First-principles data

GeSb2Te4, sheet, two layers, parallel, Te over Te; rev-vdW-DF2 (remark: doubtful); WF: 4.38 eV
rhombohedral ordered Zn₀.₅Cd₀.₅CO₃ (space group R3̄), 1 + 1 superlattice; GGA-PBEsol; volume: 10.3 Å^3/atom
orthorhombic ordered Mg₀.₂₅Zn₀.₂₅Cd₀.₅Te (space group Pmm2), 2 + 2 superlattice; PET-OMat-S (machine-learned potential); volume: 34.1 Å^3/atom
rhombohedral ordered Cd₀.₅Zn₀.₅S₀.₅Se₀.₅ (space group R3m); GGA-PBE; crystallographic density Dx: 4.867 g/cm³; avg. NN distance rNN: 2.481 Å; lattice constant a: 4.089 Å; lattice constant c: 20.42 Å; avg. distance from Zn to its 4 NNs: 2.458 Å